AgCdGaTe₃ (010) in Cm, no. 8 by r²SCAN+rVV10 -> surface energy γ 0.35 J/m2